First-principles data

BaSrCaSeO6 (F-43m), electrons | r2SCAN + spin-orbit coupling | thermoelectric power (TEP) at 600 K with doping of 1e+18 per cubic centimetre: -515 uV/K | thermoelectric power (TEP) at 600 K with doping of 1e+19 per cubic centimetre: -320 uV/K | thermoelectric power (TEP) at 600 K with doping of 1e+20 per cubic centimetre: -151 uV/K | thermoelectric power (TEP) at 600 K with doping of 1e+21 per cubic centimetre: -90 uV/K
PbAl₂O₄ (lead aluminate) (No. 40), calculated at 600 K | r2SCAN | phonon thermal conductivity in the a direction inside one 100 nm grain: 1.4 W/m-K | intragranular κ_lat along the b axis (grain size 100 nm): 1.8 W/m-K | intragrain lattice thermal conductivity along c for a grain size of 100 nm: 1.2 W/m-K